## Ti3Pt4Sb4 (I-42m, no. 121)
DFT-r2SCAN results
mean on site force constant (Ti): 171 N/m
mean on site force constant (Pt): 194 N/m
mean on site force constant (Sb): 180 N/m

## Pr2Zr2O7 pyrochlore
DFT-r2SCAN results
mean on site force constant (Pr): 182 N/m
mean on site force constant (Zr): 326 N/m
mean on site force constant (O): 177 N/m

## MgPtF6 (R-3, no. 148)
DFT-r2SCAN results
mean on site force constant (Mg): 172 N/m
mean on site force constant (Pt): 864 N/m
mean on site force constant (F): 171 N/m

## Y2Ag2SeS3 (Cm)
DFT-r2SCAN results
mean on site force constant (Ag): 45 N/m
mean on site force constant (Y): 110 N/m
mean on site force constant (Se): 106 N/m
mean on site force constant (S): 101 N/m

## SrMn2F6 (C2/m, no. 12)
r2SCAN+U results
mean on site force constant (Sr): 120 N/m
mean on site force constant (Mn): 174 N/m
mean on site force constant (F): 87 N/m

## Zn2TeSe (R3m)
r2SCAN+rVV10 results
mean on site force constant (Zn): 94 N/m
mean on site force constant (Te): 144 N/m
mean on site force constant (Se): 123 N/m

## LiCuF4 (P21/c, no. 14)
DFT-r2SCAN results
mean on site force constant (Li): 45 N/m
mean on site force constant (Cu): 502 N/m
mean on site force constant (F): 140 N/m

## Co3TeO8 (P63mc, no. 186)
r2SCAN+U results
mean on site force constant (Co): 497 N/m
mean on site force constant (Te): 620 N/m
mean on site force constant (O): 267 N/m

## Cs2PoI6 (Fm-3m, no. 225)
r2SCAN+rVV10 results
mean on site force constant (Cs): 12 N/m
mean on site force constant (Po): 145 N/m
mean on site force constant (I): 41 N/m

## anti-PbCl2-type Rb2Te
r2SCAN+rVV10 results
mean on site force constant (Rb): 25 N/m
mean on site force constant (Te): 39 N/m

## AuIn5Te8 (C2, no. 5)
r2SCAN+rVV10 results
mean on site force constant (Au): 49 N/m
mean on site force constant (In): 110 N/m
mean on site force constant (Te): 98 N/m

## ordered W0.5Mo0.5S2 (P-6m2, no. 187)
r2SCAN+rVV10 results
mean on site force constant (W): 447 N/m
mean on site force constant (Mo): 423 N/m
mean on site force constant (S): 219 N/m

## RhSbTe (P213, no. 198)
DFT-r2SCAN results
mean on site force constant (Rh): 201 N/m
mean on site force constant (Sb): 170 N/m
mean on site force constant (Te): 168 N/m

## BaO3 (Aea2, no. 41)
DFT-r2SCAN results
mean on site force constant (Ba): 104 N/m
mean on site force constant (O): 201 N/m

## Cu2FeAsO6 (P1, no. 1)
r2SCAN+U results
mean on site force constant (Cu): 192 N/m
mean on site force constant (Fe): 205 N/m
mean on site force constant (As): 452 N/m
mean on site force constant (O): 210 N/m

## monoclinic Ta6S
DFT-r2SCAN results
mean on site force constant (Ta): 212 N/m
mean on site force constant (S): 216 N/m

## CuCrSe2 (R3m, no. 160)
DFT-r2SCAN results
mean on site force constant (Cu): 66 N/m
mean on site force constant (Cr): 148 N/m
mean on site force constant (Se): 134 N/m

## ZnIn2CrO6 (P1, no. 1)
r2SCAN+U results
mean on site force constant (Zn): 142 N/m
mean on site force constant (In): 261 N/m
mean on site force constant (Cr): 388 N/m
mean on site force constant (O): 199 N/m

## Bi4Ti3O12 (Cc)
DFT-r2SCAN results
mean on site force constant (Bi): 173 N/m
mean on site force constant (Ti): 367 N/m
mean on site force constant (O): 173 N/m

## ScAsO3 (C2/c)
DFT-r2SCAN results
mean on site force constant (Sc): 230 N/m
mean on site force constant (As): 367 N/m
mean on site force constant (O): 203 N/m

## Ta2VO6 (C2/m, no. 12)
r2SCAN+U results
mean on site force constant (Ta): 633 N/m
mean on site force constant (V): 142 N/m
mean on site force constant (O): 252 N/m

## Hg2Ge2As3P (C2, no. 5)
r2SCAN+rVV10 results
mean on site force constant (Hg): 79 N/m
mean on site force constant (Ge): 178 N/m
mean on site force constant (As): 157 N/m
mean on site force constant (P): 167 N/m

## Ca3Fe2N4 (Imm2)
DFT-r2SCAN results
mean on site force constant (Ca): 107 N/m
mean on site force constant (Fe): 414 N/m
mean on site force constant (N): 218 N/m

## TiVO4 (Pmn21)
r2SCAN+U results
mean on site force constant (Ti): 326 N/m
mean on site force constant (V): 393 N/m
mean on site force constant (O): 224 N/m

## HgP2 (Pna21)
DFT-r2SCAN results
mean on site force constant (Hg): 74 N/m
mean on site force constant (P): 189 N/m

## Zr2Ga (I4/mcm)
DFT-r2SCAN results
mean on site force constant (Zr): 117 N/m
mean on site force constant (Ga): 123 N/m

## BaB2O4 (R-3c, no. 167)
DFT-r2SCAN results
mean on site force constant (Ba): 97 N/m
mean on site force constant (B): 654 N/m
mean on site force constant (O): 386 N/m

## Cu5Ge (Cmmm, no. 65)
DFT-r2SCAN results
mean on site force constant (Cu): 99 N/m
mean on site force constant (Ge): 108 N/m

## Cu3TaTeSe3 (R3m)
DFT-r2SCAN results
mean on site force constant (Cu): 73 N/m
mean on site force constant (Ta): 345 N/m
mean on site force constant (Te): 142 N/m
mean on site force constant (Se): 149 N/m

## BaSi4O9 (P321, no. 150)
DFT-r2SCAN results
mean on site force constant (Ba): 88 N/m
mean on site force constant (Si): 665 N/m
mean on site force constant (O): 362 N/m

## Sr5Bi2O2 (P4/mmm, no. 123)
r2SCAN+rVV10 results
mean on site force constant (Sr): 80 N/m
mean on site force constant (Bi): 70 N/m
mean on site force constant (O): 84 N/m

## RbNdW2O8 (C2/c)
DFT-r2SCAN results
mean on site force constant (Rb): 45 N/m
mean on site force constant (Nd): 205 N/m
mean on site force constant (W): 828 N/m
mean on site force constant (O): 255 N/m